3C-gallium phosphide, lanthanum substitutional on gallium (LaGa), uncharged
functional: r²SCAN
La-P bond length (4 nearest P atoms): 2.75 Å